Simulation summary

1. hydroxylated (0001) surface of hexagonal La2O3 with 10.0 OH groups per nm², Al atom (in AlClHO; bonded to O and Cl, and to 2 O of the surface) of the adsorbed product of the step O-AlCl2* + H2O → O-AlCl(OH)* + HCl (earlier: AlCl3 monomer binds at O-H and loses Cl as HCl), surface coverage 0.83 nm⁻²: r2SCAN on r2SCAN+rVV10 geometries (remark: one of several forms of this termination; the surface is metastable, as it has a lower form; the product may have lower forms; a little less sure, as it converged slowly) Bader charge of Al (with the core hole, counting its charge) 2.84 e, adsorbate's gain of Bader electrons with the core hole (which overstates the charge transfer) 0.32
2. OH-terminated amorphous HfO2 (6.7 OH nm⁻²), Al atom (bonded to 3 N, and to O of the surface) of intact adsorbed Al(NMe2)3, surface coverage 0.84 nm⁻²: r2SCAN on r2SCAN+rVV10 geometries (remark: one small patch, and a learned potential made the glass; at best metastable, as a reacted form is lower) Bader charge of Al (ground state) 2.43 e, Bader charge of Al (with the core hole, counting its charge) 2.78 e, adsorbate's gain of Bader electrons with the core hole (which overstates the charge transfer) 0.19
3. bare (10-10) face of AlN, surface Al atom (bonded to 3 N, and to Ru of the adsorbate; 0.2 Å below the adsorbate-free surface's top heavy atom; one of 2 alike) beside adsorbed RuCp2 (with a ligand detached from its metal), surface coverage 1.08 nm⁻²: r2SCAN on r2SCAN+rVV10 geometries (remark: partly dissociated, with a bond stretched by over 18%) Bader charge of Al (ground state) 2.37 e, Bader charge of Al (with the core hole, counting its charge) 2.48 e
4. clean amorphous Al2O3, surface Al atom (bonded to 3 O, and to O of the adsorbate; 0.6 Å below the adsorbate-free surface's top heavy atom) beside reacted MeOH (split into CH3O (on Al) and H (on O)), surface coverage 0.90 nm⁻²: r2SCAN on r2SCAN+rVV10 geometries (remark: one small patch, and a learned potential made the glass; other products may be lower) Bader charge of Al (ground state) 2.48 e, Bader charge of Al (with the core hole, counting its charge) 2.96 e
5. wurtzite (B4) ZnO with a bare (10-10) surface, Al atom (in CH3Al; bonded to C, and to 3 O of the surface) of the adsorbed product of the step AlMe2* → AlMe* + Me* (earlier: AlMe3 monomer dissociates at its bond to Me), surface coverage 0.75 nm⁻²: r2SCAN on r2SCAN+rVV10 geometries (remark: the product may have lower forms) Bader charge of Al (ground state) 2.41 e, Bader charge of Al (with the core hole, counting its charge) 2.72 e, adsorbate's gain of Bader electrons with the core hole (which overstates the charge transfer) 0.35
6. zinc blende aluminium arsenide, Cu replacing Al (CuAl), charge -2, atom: Al with 4 As at 2.41 to 2.48 Å, 4.0 Å from the defect: r2SCAN meta-GGA Bader charge of Al (ground state) 2.00 e, change in the Bader charge of Al (from the perfect crystal) -0.02 e
7. (101)-oriented α-cristobalite SiO2 with a single-silanol surface concentration of 4.9 × 10¹⁴ cm⁻², Al atom (in C2H6Al; bonded to H and C, and to 2 O of the surface) of the adsorbed product of the step O-AlEt2* → O-AlHEt* + CH2=CH2 (earlier: AlEt3 monomer binds at O-H and loses Et as C2H6), surface coverage 0.61 nm⁻²: r2SCAN on r2SCAN+rVV10 geometries (remark: the product may have lower forms) Bader charge of Al (ground state) 2.35 e, Bader charge of Al (with the core hole, counting its charge) 2.52 e, adsorbate's gain of Bader electrons with the core hole (which overstates the charge transfer) 0.26
8. TaN(001)–amorphous Al2O3–TaN(001) junction, Al atom (bonded to 4 O at 1.75 to 1.85 Å; 3.4 Å into the amorphous Al2O3 from the electrode's outer plane) in a stack: r2SCAN meta-GGA (remark: one small model of the interface; the stack has a lower, rebuilt form) Bader charge of Al (ground state) 2.58 e, gain of electrons on the atom with a core hole (in the bands within about 1 eV of the Fermi level) 0.12